DFT results

gaseous SiHBr3, name: tribromosilane by r²SCAN-D4//ωB97X-D3(BJ) -> adiabatic ionization energy 10.13 eV
gaseous H3PO3, name: phosphonic acid by PBE0-D3(BJ)//ωB97X-D3(BJ) (remark: not checked against measurements) -> adiabatic ionization energy 10.51 eV
gaseous Mo(EtCp)(CO)2, name: dicarbonyl(ethylcyclopentadienyl)molybdenum by B2GP-PLYP-D3(BJ)//ωB97X-D3(BJ) (remark: not checked against measurements; a ground state's spin is unsure) -> adiabatic ionisation energy to the rearranged cation 6.67 eV
gaseous CF3CH2CHF2, name: 1,1,1,3,3-pentafluoropropane by ωB97M-V//ωB97X-D3(BJ) (remark: the ion is at best metastable) -> adiabatic ionization energy 11.97 eV
gaseous AlHF, name: fluorohydridoaluminium by CCSD(T)//ωB97X-D3(BJ) -> adiabatic ionization energy 7.71 eV
gaseous WCl2(NH2), name: amidodichlorotungsten by r²SCAN-D4//ωB97X-D3(BJ) (remark: not checked against measurements; a ground state's spin is unsure) -> adiabatic ionization energy 7.51 eV, adiabatic electron affinity 0.91 eV, vertical detachment energy (VDE) of the anion 0.94 eV
gaseous AlH2(NEtMe), name: (ethylmethylamido)dihydridoaluminium by PBE0-D3(BJ)//ωB97X-D3(BJ) (remark: not checked against measurements) -> adiabatic ionization energy 7.82 eV
gaseous GeH(SiH3), name: hydrido(silyl)germanium by PBE0-D3(BJ)//ωB97X-D3(BJ) (remark: not checked against measurements) -> adiabatic ionisation energy to the rearranged cation 7.95 eV, vertical first electron affinity 1.52 eV, adiabatic electron affinity 1.65 eV, vertical detachment energy (VDE) of the anion 1.71 eV
gaseous BH2(NHMe), name: (methylamino)borane by ωB97M-V//ωB97X-D3(BJ) (remark: not checked against measurements) -> adiabatic ionization energy 9.73 eV
gaseous Si(O)H2, name: dihydridooxosilicon by r²SCAN-D4//ωB97X-D3(BJ) (remark: the ion is at best metastable) -> adiabatic ionization energy 10.40 eV
gaseous Fe(SiH3)(CO), name: carbonyl(silyl)iron by ωB97M-V//ωB97X-D3(BJ) (remark: not checked against measurements; a ground state's spin is unsure; spin-contaminated) -> adiabatic ionization energy 7.57 eV
gaseous SiHI2, name: diiodosilyl radical by r²SCAN-D4//ωB97X-D3(BJ) -> adiabatic ionization energy 7.48 eV